Calculated properties

We ran HSE06 with spin-orbit coupling on calcium metagermanate wollastonite (P-1) and found that its difference between the direct and fundamental band gaps (HSE06+SOC) is 0.13 eV and its HSE06 energy gap without minus with spin-orbit interaction is 0.00 eV.
When tetragonal BeCdSn2As4 (I-42m) is calculated with HSE06 with spin-orbit coupling, the difference between the direct and fundamental band gaps (HSE06+SOC) is 0.00 eV and the HSE06 energy gap without minus with spin-orbit interaction is 0.12 eV.
We ran HSE06 with spin-orbit coupling on triclinic NbSe2Br2 (P-1) and found that its difference between the direct and fundamental band gaps (HSE06+SOC) is 0.07 eV and its HSE06 energy gap without minus with spin-orbit interaction is 0.01 eV.
When rhombohedral BiSbTe3 (R3m) is calculated with HSE06 with spin-orbit coupling, the difference between the direct and fundamental band gaps (HSE06+SOC) is 0.07 eV and the HSE06 energy gap without minus with spin-orbit interaction is 0.58 eV.
We ran HSE06 with spin-orbit coupling on MgCdSi2P4 (I-42m) and found that its difference between the direct and fundamental band gaps (HSE06+SOC) is 0.02 eV and its HSE06 energy gap without minus with spin-orbit interaction is 0.00 eV.
We ran HSE06 with spin-orbit coupling on rhombohedral BiGeTe3 (R-3) and found that its difference between the direct and fundamental band gaps (HSE06+SOC) is 0.00 eV and its HSE06 energy gap without minus with spin-orbit interaction is 0.68 eV.
We ran HSE06 with spin-orbit coupling on tetragonal lead disulfide (I4/mcm) and found that its difference between the direct and fundamental band gaps (HSE06+SOC) is 0.87 eV and its HSE06 energy gap without minus with spin-orbit interaction is 0.28 eV.
We ran HSE06 with spin-orbit coupling on orthorhombic Ba2CaBi2 (Cmc21) and found that its difference between the direct and fundamental band gaps (HSE06+SOC) is 0.11 eV and its HSE06 energy gap without minus with spin-orbit interaction is 0.42 eV.
We ran HSE06 with spin-orbit coupling on triclinic SiAsS (P-1) and found that its difference between the direct and fundamental band gaps (HSE06+SOC) is 0.59 eV and its HSE06 energy gap without minus with spin-orbit interaction is 0.00 eV.
We ran HSE06 with spin-orbit coupling on monoclinic Ag2InGaTe2Se2 (C2) and found that its difference between the direct and fundamental band gaps (HSE06+SOC) is 0.00 eV and its HSE06 energy gap without minus with spin-orbit interaction is 0.19 eV.
When tetragonal AgZn2GaSe4 (I-42m) is calculated with HSE06 with spin-orbit coupling, the difference between the direct and fundamental band gaps (HSE06+SOC) is 0.00 eV and the HSE06 energy gap without minus with spin-orbit interaction is 0.10 eV.
When triclinic In5SnSb3Te (P1) is calculated with HSE06 with spin-orbit coupling, the difference between the direct and fundamental band gaps (HSE06+SOC) is 0.00 eV and the HSE06 energy gap without minus with spin-orbit interaction is 0.22 eV.
We ran HSE06 with spin-orbit coupling on monoclinic Bi2W3O10(TeO3)2 (C2/c) and found that its difference between the direct and fundamental band gaps (HSE06+SOC) is 0.08 eV and its HSE06 energy gap without minus with spin-orbit interaction is 0.26 eV.
When tetragonal Be2TeSe (I-42d) is calculated with HSE06 with spin-orbit coupling, the difference between the direct and fundamental band gaps (HSE06+SOC) is 0.00 eV and the HSE06 energy gap without minus with spin-orbit interaction is 0.21 eV.
We ran HSE06 with spin-orbit coupling on monoclinic Bi2In4S9 (P21/m) and found that its difference between the direct and fundamental band gaps (HSE06+SOC) is 0.05 eV and its HSE06 energy gap without minus with spin-orbit interaction is 0.30 eV.
We ran HSE06 with spin-orbit coupling on CdO (Fm-3m) and found that its difference between the direct and fundamental band gaps (HSE06+SOC) is 1.36 eV and its HSE06 energy gap without minus with spin-orbit interaction is 0.02 eV.
When orthorhombic MgPt3O6 (Cmmm) is calculated with HSE06 with spin-orbit coupling, the difference between the direct and fundamental band gaps (HSE06+SOC) is 0.04 eV and the HSE06 energy gap without minus with spin-orbit interaction is 0.11 eV.
We ran HSE06 with spin-orbit coupling on tetragonal Ba2SrIn2O6 (I4/mmm) and found that its difference between the direct and fundamental band gaps (HSE06+SOC) is 0.79 eV and its HSE06 energy gap without minus with spin-orbit interaction is 0.00 eV.
When cubic In3GaSb4 (P-43m) is calculated with HSE06 with spin-orbit coupling, the difference between the direct and fundamental band gaps (HSE06+SOC) is 0.00 eV and the HSE06 energy gap without minus with spin-orbit interaction is 0.26 eV.
We ran HSE06 with spin-orbit coupling on rhombohedral CdIn4As4Se (R3m) and found that its difference between the direct and fundamental band gaps (HSE06+SOC) is 0.00 eV and its HSE06 energy gap without minus with spin-orbit interaction is 0.13 eV.
When triclinic ZrTi2O6 (P1) is calculated with HSE06 with spin-orbit coupling, the difference between the direct and fundamental band gaps (HSE06+SOC) is 0.00 eV and the HSE06 energy gap without minus with spin-orbit interaction is 0.00 eV.
We ran HSE06 with spin-orbit coupling on rhombohedral Sb14Te13S8 (R-3) and found that its difference between the direct and fundamental band gaps (HSE06+SOC) is 0.00 eV and its HSE06 energy gap without minus with spin-orbit interaction is 0.25 eV.
When orthorhombic BaSnS3 (Pnma) is calculated with HSE06 with spin-orbit coupling, the difference between the direct and fundamental band gaps (HSE06+SOC) is 0.23 eV and the HSE06 energy gap without minus with spin-orbit interaction is 0.00 eV.
We ran HSE06 with spin-orbit coupling on orthorhombic BiSbSe3 and found that its difference between the direct and fundamental band gaps (HSE06+SOC) is 0.06 eV and its HSE06 energy gap without minus with spin-orbit interaction is 0.38 eV.
When rhombohedral MgHgO2 (R-3m) is calculated with HSE06 with spin-orbit coupling, the difference between the direct and fundamental band gaps (HSE06+SOC) is 0.52 eV and the HSE06 energy gap without minus with spin-orbit interaction is 0.12 eV.
When Bi3SbTe6 (R-3m) is calculated with HSE06 with spin-orbit coupling, the difference between the direct and fundamental band gaps (HSE06+SOC) is 0.08 eV and the HSE06 energy gap without minus with spin-orbit interaction is 0.63 eV.
We ran HSE06 with spin-orbit coupling on orthorhombic TlCuHfS3 (Cmcm) and found that its difference between the direct and fundamental band gaps (HSE06+SOC) is 0.02 eV and its HSE06 energy gap without minus with spin-orbit interaction is 0.01 eV.
When tetragonal magnesium boronitride (P4/mmm) is calculated with HSE06 with spin-orbit coupling, the difference between the direct and fundamental band gaps (HSE06+SOC) is 0.23 eV and the HSE06 energy gap without minus with spin-orbit interaction is 0.00 eV.
We ran HSE06 with spin-orbit coupling on monoclinic CsBiSiS4 (P21/c) and found that its difference between the direct and fundamental band gaps (HSE06+SOC) is 0.09 eV and its HSE06 energy gap without minus with spin-orbit interaction is 0.51 eV.
We ran HSE06 with spin-orbit coupling on orthorhombic SrTeS3 (Pna21) and found that its difference between the direct and fundamental band gaps (HSE06+SOC) is 0.00 eV and its HSE06 energy gap without minus with spin-orbit interaction is 0.09 eV.
We ran HSE06 with spin-orbit coupling on cubic bismuth orthogermanate (I-43d) and found that its difference between the direct and fundamental band gaps (HSE06+SOC) is 0.05 eV and its HSE06 energy gap without minus with spin-orbit interaction is 0.47 eV.
When orthorhombic InSbSe (Pbam) is calculated with HSE06 with spin-orbit coupling, the difference between the direct and fundamental band gaps (HSE06+SOC) is 0.04 eV and the HSE06 energy gap without minus with spin-orbit interaction is 0.04 eV.